- ZnO (P42/mnm), (100) surface, 5.5 Å film: PBEsol ionization potential 5.45 eV [observed: ZnO (P63mc): ionisation energy 7.92 eV]
- Rb3Bi, (0001) surface slab, ~12 Å thick, outermost Rb replaced by Cs: HSE03 ionization potential 2.12 eV
- HfSnO4 (Cmmm), (100) surface, 16.9 Å film: r2SCAN ionization potential 7.64 eV
- W2SSe3 (Pmc2_1, no. 26), freestanding sheet, 1L nanosheet: r2SCAN (remark: doubtful) ionization potential 5.61 eV
- (110) rock salt lead monoselenide surface (Fm-3m, no. 225), film thickness 4.4 Å: HSE06@PBE ionization potential 5.13 eV
- alpha-ZnP2 (P43212), (001) surface, 9.2 Å film: PBEsol ionization potential 5.06 eV
- (0001) corundum-type gallium sesquioxide surface, film thickness 9.1 Å: PBEsol+D3(BJ) ionization potential 7.02 eV
- rock-salt CaTe (Fm-3m), (110) surface, 8.9 Å film: LAK ionization potential 4.64 eV
- (110) zinc blende tin monocarbide surface, hydrogen-terminated film, 7.1 Å thick: PBE ionization potential 4.51 eV
- Bi3SbTe6 (Cm), sheet, 3 layers: PBE+D3(BJ) (remark: doubtful) ionization potential 4.87 eV
- InAs (indium monoarsenide) (Pa-3, no. 205), (001) facet, film thickness 7.5 Å: PBEsol (remark: doubtful: the cells may differ in a second way, such as a distortion that only some of them made, so their differences needn't come from the stated change) ionization potential 5.16 eV [observed: InAs (F-43m): ionisation energy 5.3 eV (photoemission threshold)]
- (10-10) wurtzite boron nitride surface, film thickness 6.6 Å: vdW-DF2 ionization potential 5.95 eV
- In3GaAs2Sb2 (Cm), (010) surface, 11.0 Å film: PBEsol ionization potential 4.70 eV
- ScTaO4 (scandium orthotantalate) (C2/m, no. 12), (001) facet, film thickness 13.0 Å: PBE ionization potential 6.68 eV
- Cd5STe4 (R3m), (11-20) surface, 9.0 Å film: PBE+D3 ionization potential 5.30 eV
- (100) alpha-magnesium dihydride surface (P4_2/mnm, no. 136), film thickness 15.6 Å: HSE06 ionization potential 6.81 eV
- Si5GeP6, sheet: PBEsol (remark: doubtful: the result may have an error that comes from the set-up or the analysis) ionization potential 5.78 eV
- (010) Ga3PAs2 surface (Imm2, no. 44), film thickness 17.8 Å: r2SCAN ionization potential 5.23 eV
- BiSb3Te2Se4, freestanding sheet: PBE (remark: doubtful) ionization potential 5.38 eV
- monoclinic NaOH (P21/m), (010) surface, 8.4 Å film: LDA ionization potential 4.47 eV
- YScInN3 (Imm2), (010) surface, 9.4 Å film: LDA ionization potential 4.20 eV
- (11-20) Ga2GeTe surface (R3m, no. 160), film thickness 8.3 Å: PBE ionization potential 4.58 eV
- W2MoS4Se2, sheet: WC ionization potential 5.63 eV
- chloromagnesite (anhydrous magnesium chloride), freestanding sheet, 1L nanosheet: HSE06 ionization potential 9.20 eV
- ScAlO3 (scandium orthoaluminate) (R3c, no. 161), (11-20) facet, film thickness 5.1 Å: PBE ionization potential 6.43 eV
- ZnWO4 (zinc tungsten oxide) (C2/c, no. 15), freestanding sheet, 3 layers thick: PBE ionization potential 7.59 eV
- (11-20) InGaAlAs3 surface (P3m1, no. 156), film thickness 8.3 Å: PBE ionization potential 5.08 eV
- TiO2 (titanium(IV) oxide), (001) surface slab, ~9 Å thick, outermost O replaced by Se: RPBE ionization potential 6.49 eV
- (11-20) hexagonal-diamond germanium surface, hydrogen-terminated film, 8.0 Å thick: SCAN ionization potential 4.75 eV
- Sn2ZnO3 (P2_1/m, no. 11), freestanding sheet, 1L nanosheet: PBE+D3(BJ) ionization potential 5.21 eV
- GeBi2Te4 (R-3m, no. 166), freestanding sheet, 2 layers thick: vdW-DF-cx ionization potential 5.06 eV
- (001) TiGeO4 surface (P2_1/c, no. 14), film thickness 4.9 Å: optB88-vdW ionization potential 7.34 eV